DFT results

crystal & case & method & remark & electron affinity (EA) [eV] \\
\hline
InGaTe2 & nanosheet & MS2 & doubtful & 4.01 \\